Calculated properties

Within HSE06 on r2SCAN geometries, an H atom (neighbours Zn at 1.69 Å (which has 3 O), Zn at 1.69 Å (3 O); nearest O at 2.63 and 2.71 Å) at an O vacancy holding one H (charge +1; as H on metal; the missing O was bonded to 1 Ga and 3 Zn; nearest metals Zn at 1.8 Å, Zn at 1.8 Å, Zn at 2.7 Å, Zn at 2.9 Å and Ga at 2.9 Å) in amorphous 1:3:6 indium-gallium-zinc oxide (remark: such values missed their lab check, which had only other elements; a learned potential made the glass; includes a lasting rearrangement of the glass) is found to have a ²H quadrupolar coupling constant (C_Q) of 0.055 MHz and a quadrupolar asymmetry parameter η_Q of 0.60. one Ga atom on free-standing monolayer 1T-PtSe2 with two Se vacancies, one in each face and as close as they can be (where it lands, in a periodic sheet of 46 atoms) was studied in HSE06+rVV10 on r2SCAN+rVV10 geometries, where its energy of the highest occupied state referenced to the atom-side vacuum level equals -5.61 eV and its energy of the lowest unoccupied state referenced to the atom-side vacuum level equals -4.92 eV. A Ga atom (bonded to 4 O; 3.74 Å from the defect) at an O vacancy (charge +2; the missing O was bonded to 2 Ga and 1 Zn; nearest metals Ga at 1.9 Å, Ga at 2.0 Å, Zn at 2.0 Å, Zn at 3.2 Å and Ga at 3.3 Å) in Ga-Zn-O in the amorphous phase (Ga:Zn at. ratio 2:1) was studied in LAK on r2SCAN geometries (remark: such values missed their lab check; a learned potential made the glass; includes a lasting rearrangement of the glass), where its ⁷¹Ga quadrupolar coupling constant C_Q equals 12.1 MHz. Be in an interstitial position (Be_i) in VN (P-6m2) was studied in RPBE on r2SCAN geometries (remark: not checked against measurements; a structure wasn't relaxed in its final electronic state), where its dissolution energy of Be, referenced to bulk Be equals 1.92 eV. initially bare diamond(100), with symmetric dimers (2×1), after adsorbing 4.0 HCl per nm² (1.01 nm² cell) was studied in rev-vdW-DF2//r2SCAN+rVV10 (remark: r2SCAN+rVV10 missed its lab check on level shifts; r2SCAN+rVV10's magnetism here may be an artefact), where its modification-induced vacuum level shift, measured against the potential deep inside the slab equals -0.43 eV. Hf on the Y site adjacent to H in an interstitial position (Hf_Y–H_i) in cubic Y2O3 (charge -1, spin 1/2, on the Y site with 6 O at a mean 2.28 Å, about C1 symmetry, nucleus: O with 4 Y at 2.21 to 2.30 Å, 2.25 Å from the atom with the most spin) was studied in HSE06 hybrid DFT, where its ¹⁷O principal hyperfine coupling constant (smallest in magnitude) equals -11.1 MHz, its intermediate-magnitude principal value of the ¹⁷O hyperfine tensor equals -11.4 MHz, its oxygen-17 hyperfine interaction tensor eigenvalue farthest from zero equals -21.4 MHz and its A_iso^core(¹⁷O) equals 2.08 MHz. Pt on Ge's site in diamond-cubic Ge (Fd-3m) (at the measured lattice, charge +1, spin 1/2, about C3v symmetry) was studied in HSE06 hybrid DFT (remark: sensitive to the k-mesh), where its total net spin on germanium atoms equals 0.76 electrons and its total net spin on platinum atoms equals 0.24 electrons. Within RPBE//rev-vdW-DF2, the reaction Sc(acac)3* → Sc(acac)2* + acac* on Al/Sc-terminated Al3Sc(111) precovered with 15.3 Al per nm² (2.03 nm² cell, acac: acetylacetonate) (remark: the barrier may be far too high, as the path may not begin at the reactant's lowest pose; the surface itself rearranges; DFT didn't follow the whole path; it binds differently on the clean surface) is found to have a transition-state energy relative to that on the clean surface, both referenced to the gas phase of 0.40 eV. Within DFT (PBEsol), a cluster of 5 rhodium atoms on the bare La2O3(0001) surface, hexagonal polymorph (unreacted with the surface) (remark: the same calculation in r2SCAN+rVV10 missed its lab check) is found to have a total energy difference, heaped or upright configuration minus flat-lying configuration of -1.02 eV. Within r2SCAN molecular dynamics, one impact of a neutral 25 eV Ar atom on monoclinic HfO2(-111) after fluorination to a coverage of 18.3 F/nm² (incident along the normal, on a line that passes 1.88 Å from F 1.8 Å above the top and 1.18 Å from F 1.2 Å above the top, slab at 0 K, depths below the host's highest atom, negative above it) (remark: the total energy wasn't well conserved; one trajectory, not a mean) is found to have a kinetic energy of the impinging particle at a simulation time of 37.9 fs of 5.40 eV, a kinetic energy of the impinging particle at a simulation time of 71.5 fs of 0.23 eV, a kinetic energy of the impinging particle at a simulation time of 130.7 fs of 1.15 eV, a kinetic energy of the impinging particle at a simulation time of 157.1 fs of 1.11 eV, a kinetic energy of the impinging particle at a simulation time of 184.1 fs of 1.06 eV and a kinetic energy of the impinging particle at a simulation time of 237.9 fs of 1.09 eV. Within ωB97M-V/C-PCM//B3LYP-D4, the reaction of H3O⁺(aq) with the WO3 model cluster WO2(OH)-OWO2OH that hydrolyzes the W–O bond (no further explicit waters, etchant at 1 mol/L, hydrolysis) (remark: this method missed its lab check; rough, as its top isn't a saddle; the metal has fewer neighbors than in many solids, so may react far more easily than its film; the metal may hold too few waters; with so few waters the barrier may be far off; ωB97M-V's barriers on metals are below measured ones; forms with a further bridge, which can be much lower, were left out) is found to have an effective activation Gibbs energy at 25 °C (maximum rise above the lowest preceding minimum, reactants included) of 74.8 kJ/mol and a decadic logarithm of the Eyring–Polanyi rate per bond in s⁻¹ at 25 °C with etchant at 1 mol dm⁻³ of -0.3. Within r2SCAN with semicore states, an O atom (bonded to 2 In and 2 Zn at 1.95 to 2.48 Å) in In-Zn-O in the amorphous phase (In:Zn at. ratio 1:2) (defect-free, quenched sample 6) (remark: such values missed their lab check; a learned potential made the glass) is found to have a C_Q(¹⁷O) of 2.04 MHz. A surface W atom (bonded to H and 10 W, and to C of the adsorbate; level with the adsorbate-free surface's top heavy atom; one of 2 alike) beside the adsorbed product of the step NMe2* → NMe* + CH3* (earlier: NMe2 is adsorbed alone) on bare W(110) surface (coverage 0.88 per nm²) was studied in RPBE ΔSCF on r2SCAN+rVV10 geometries (remark: its lab check passed, but had no case like this; the product may have lower forms), where its W 4f7/2 BE (vs. E_F, one-point calibration to experiment) equals 31.24 eV and its W 4f7/2 relative binding energy (substrate line set to zero) equals -0.15 eV. Pd on the Si site (Pd_Si) in beta-Si3N4 (charge -2, spin 1, about Cs symmetry, nucleus: N with 3 Si at 1.73 to 1.77 Å, 3.11 Å from the atom with the most spin) was studied in r2SCAN on HSE06 geometries (remark: in a test radical the isotropic part was over 25% off the all-electron value), where its isotropic ¹⁴N hfcc equals 3.81 MHz and its ¹⁴N dipolar HFCC A_dip (A∥ = A_iso + 2A_dip) equals 0.64 MHz. Mg on the B site adjacent to Mg on the B site (Mg_B–Mg_B) in BN (F-43m) (charge 0, spin 1, about C2v symmetry, nucleus: N with 3 B at 1.51 to 1.53 Å and 1 Mg at 1.84 Å, 2.75 Å from the atom with the most spin, mean of 2 alike) was studied in HSE06 hybrid DFT (remark: probably depends on the cell's size), where its isotropic ¹⁴N hfcc equals 3.15 MHz, its ¹⁴N dipolar HFCC A_dip (A∥ = A_iso + 2A_dip) equals 3.62 MHz, its ¹⁴N NQCC equals -2.25 MHz, its electric field gradient asymmetry parameter equals 0.07, its integrated spin magnetization in the atom's Voronoi volume equals 0.126 electrons and its N_s↑ − N_s↓ in the atom's PAW sphere equals 0.004 electrons. Within RPBE on rescaled r2SCAN geometries, B trapped at a vacancy of W in WC (P-6m2) (B next to 2 C, including the vacancy's formation, B taken from α-rhombohedral B, removed W referred to the pure element) (remark: not checked against measurements) is found to have a solution energy without ZPE correction of 5.14 eV.